Task: estimate the r²SCAN+rVV10//rev-vdW-DF2 result for the reaction Ni(Me-amd)2(g) + 4 SiH3Cl(g) → NiSi2(s) + 2 CH3NC(CH3)NCH2(g) + 2 SiCl2(g) + 7 H2(g) (Me-amd: N,N'-dimethylacetamidinate) (remark: this method missed its lab check, putting depositions too far uphill).
Answer: electronic energy of reaction 4.04 eV, free energy change of the reaction at 200 °C, 1 bar of each gas -0.12 eV, free energy change of the reaction at 300 °C, 1 bar of each gas -0.86 eV and free energy change of the reaction at 400 °C, 1 bar of each gas -1.61 eV

Q: What does RPBE//rev-vdW-DF2 give for the reaction Ni(acac)2(g) + 4/3 Al(CH3)3(g) → Ni(s) + 4/3 Al(acac)(CH3)2(g) + 2/3 CH3C(CH2)OH(g) + 7/6 C2H4(g) + 1/3 CO2(g) (acac: acetylacetonate) (remark: this method missed its lab check, putting depositions too far uphill)?
A: The electronic energy of reaction is -1.96 eV, the free energy change of the reaction at 200 °C, 1 bar of each gas is -2.72 eV, the free energy change of the reaction at 300 °C, 1 bar of each gas is -2.88 eV and the free energy change of the reaction at 400 °C, 1 bar of each gas is -3.03 eV.

Q: What does r²SCAN+rVV10//rev-vdW-DF2 give for the reaction Ni(iPr-amd)2(g) + Al(CH3CH(CH2)CH3)3(g) → NiAl(s) + HiPr-amd(g) + 2 CH3C(CH2)CH3(g) + CH3CHCH2(g) + 2 CH3CCH(g) + CH3CN(g) + HCN(g) + 9/2 H2(g) (HiPr-amd: N,N'-diisopropylacetamidine, iPr-amd: N,N'-diisopropylacetamidinate) (remark: this method missed its lab check, putting depositions too far uphill)?
A: The electronic energy of reaction is 9.26 eV, the free energy change of the reaction at 200 °C, 1 bar of each gas is 0.07 eV, the free energy change of the reaction at 300 °C, 1 bar of each gas is -1.54 eV and the free energy change of the reaction at 400 °C, 1 bar of each gas is -3.15 eV.

Task: estimate the RPBE//rev-vdW-DF2 result for the reaction 5 Mo(CO)6(g) + 9 SiH2Cl2(g) → Mo5Si3(s) + 6 SiHCl3(g) + 30 CO(g) + 6 H2(g) (remark: this method missed its lab check, putting depositions too far uphill).
Answer: electronic energy of reaction 19.62 eV, free energy change of the reaction at 200 °C, 1 bar of each gas -0.38 eV, free energy change of the reaction at 300 °C, 1 bar of each gas -4.16 eV and free energy change of the reaction at 400 °C, 1 bar of each gas -7.90 eV

Task: estimate the RPBE//rev-vdW-DF2 result for the reaction Ir(EtCp)(chd)(g) + 39/2 O3(g) → Ir(s) + C6H6(g) + 7 CO2(g) + 39/2 O2(g) + 11/2 H2O(g) (chd: 1,3-cyclohexadiene) (remark: this method missed its lab check, putting depositions too far uphill).
Answer: electronic energy of reaction -69.64 eV, free energy change of the reaction at 200 °C, 1 bar of each gas -78.08 eV, free energy change of the reaction at 300 °C, 1 bar of each gas -79.90 eV and free energy change of the reaction at 400 °C, 1 bar of each gas -81.68 eV

Task: estimate the RPBE//rev-vdW-DF2 result for the reaction Ru(cymene)(chd)(g) → Ru(s) + cymene(g) + C6H6(g) + H2(g) (chd: 1,3-cyclohexadiene, cymene: p-cymene) (remark: this method missed its lab check, putting depositions too far uphill).
Answer: electronic energy of reaction -1.35 eV, free energy change of the reaction at 200 °C, 1 bar of each gas -3.07 eV, free energy change of the reaction at 300 °C, 1 bar of each gas -3.38 eV and free energy change of the reaction at 400 °C, 1 bar of each gas -3.69 eV

Task: estimate the RPBE//rev-vdW-DF2 result for the reaction of gaseous TiCl4 with 2 Si3H8(g) to give solid TiSi2, 2 SiCl2(g), 4 H2(g) and 2 SiH4(g) (remark: this method missed its lab check, putting depositions too far uphill).
Answer: electronic energy of reaction 2.53 eV, free energy change of the reaction at 200 °C, 1 bar of each gas -0.34 eV, free energy change of the reaction at 300 °C, 1 bar of each gas -0.87 eV and free energy change of the reaction at 400 °C, 1 bar of each gas -1.40 eV

Q: What does rev-vdW-DF2 give for the reaction of gaseous RuCl4 with 7/6 Al(CH3)3(g) to give solid RuAl, 1/6 AlCl3(g) and 7/2 CH3Cl(g) (remark: this method missed its lab check, putting depositions too far uphill)?
A: The electronic energy of reaction is -3.06 eV, the free energy change of the reaction at 200 °C, 1 bar of each gas is -3.50 eV, the free energy change of the reaction at 300 °C, 1 bar of each gas is -3.60 eV and the free energy change of the reaction at 400 °C, 1 bar of each gas is -3.70 eV.